DFT results

- Bi2Te3, two-dimensional (2D) nanosheet, biaxial strain ε_∥ = +1.5%: HSE06+D4 calculated direct band gap 1.718 eV